Calculated properties

Formula; Symmetry; Theory; Static birefringence
Mn6Ti5Ge7O30; P-1; r²SCAN+U, with HSE06's ε∞; 3.12